DFT results

trigonal F6IrNaRb (space group P312, No. 149), H_i^{×} defect, 27-atom supercell
functional: PBE0
calculated largest E_g near the Fermi energy: 2.369 eV
calculated energy separation between the highest filled and lowest empty states: 0.628 eV
net magnetic moment of the simulation cell (spin only): 2 μ_B
maximum site-projected spin moment: 0.636 μ_B

trigonal HfPdSi (space group P31m, No. 157), Va_Si^{×} defect (next to 3 Hf and 6 Pd), 27-atom supercell
functional: LDA
remark: doubtful: the average over energy may be far from the value at the Fermi level itself, and can even change the other way
average DOS within approximately ±0.4 eV of the Fermi level: 0.429 states/eV per atom

orthorhombic PdSrZn (space group Pnma, No. 62)
functional: LDA
remark: doubtful: it includes the strain energy of another functional's geometry
heat of formation: -0.5 eV per atom

rhombohedral Mn3Te8V (space group R-3m, No. 166)
functional: r2SCAN+rVV10
heat of formation: -0.4 eV per atom

tetragonal Al2Co3Mo (space group P4/mmm, No. 123), (110) slab, 9.7 Å slab
functional: GGA-PBEsol
WF: 4.8 eV

rhombohedral Fe5Ni3 (space group R3m, No. 160)
functional: LDA
average DOS within approximately ±0.4 eV of the Fermi level: 1.500 states/eV per atom
degree of spin polarisation around E_F: -20.12 %
maximum site-projected spin moment: 2.440 μ_B

Mg5Y (space group P4/mmm), (101) surface, 6.7 Å film
functional: LDA
calculated band gap E_g: 0.0 eV

rock-salt SSc, Cu_Sc defect, 1/16 substitution
functional: HSE
average DOS within approximately ±0.4 eV of the Fermi level: 0.384 states/eV per atom

Fe3Pt2Ni (space group C2/m), (010) surface, 7.9 Å film
functional: EAM (force field)
γ_surf: 2.6 J/m2

triclinic BiBrI2 (space group P1, No. 1)
functional: r2SCAN+D3(BJ)
Voigt–Reuss–Hill shear modulus: 5.61 GPa
VRH-averaged elastic modulus E: 14.24 GPa
mixing enthalpy with respect to R-3 BiBr3 and R-3 BiI3: 5.219 meV per atom
ν_VRH: 0.270

tetragonal CeCoGe3 (space group I4mm, No. 107), (100) slab, 4.3 Å slab
functional: GGA-PBEsol
WF: 4.4 eV

LaIr2Al3 (space group Cmcm), neutral Al-on-La antisite, 24-atom cell, from the pure elements
functional: HSE
remark: doubtful: it includes the strain energy of another functional's geometry
formation energy: 2.9 eV